First-principles data

We ran r²SCAN+rVV10 on InNaSSe (No. 160) and found that its elastic shear modulus is 31 GPa and its tensile modulus is 77 GPa.

When Ga2O6RhSc (No. 164) is calculated with DFT-r2SCAN, the elastic shear modulus is 98 GPa and the tensile modulus is 256 GPa.

We ran DFT-r2SCAN on MnO2Tl (No. 2) and found that its elastic shear modulus is 12 GPa and its tensile modulus is 32 GPa.

When B4O8Si (No. 32) is calculated with DFT-r2SCAN, the elastic shear modulus is 121 GPa and the tensile modulus is 285 GPa.

We ran DFT-PBEsol on Ag8Au2CaK (No. 47) and found that its elastic shear modulus is 30 GPa and its tensile modulus is 79 GPa.

We ran DFT-r2SCAN on ErMn2H6 (F-43m) and found that its elastic shear modulus is 64 GPa and its tensile modulus is 158 GPa.

When Hf3Se4Te2 (No. 157) is calculated with r²SCAN+rVV10, the elastic shear modulus is 23 GPa and the tensile modulus is 55 GPa.

When GaHfTe (No. 129) is calculated with r²SCAN+D4, the elastic shear modulus is 61 GPa and the tensile modulus is 151 GPa.